Computed values

## cubic ZnMn3C (Pm-3m, no. 221)
DFT-r2SCAN results
remark: the magnetic order is undecided
absolute DOS spin polarization at EF: 13 %
energetic preference for ferromagnetism over the lowest-lying alternative ordering: 2 meV per magnetic atom